DFT results

Nb4Mo5 (I4/mmm), Hf incorporated on the Nb sublattice (HfNb), 1 in 12 by mBEEF → D(E) averaged from about 0.4 eV below to about 0.4 eV above EF 0.622 states/eV per atom
NbSn3S8, neutral Sn vacancy (VSn) (site 2 of 2) in a sheet, 36-atom cell by vdW-DF-cx → D(E) averaged from about 0.4 eV below to about 0.4 eV above EF 0.295 states/eV per atom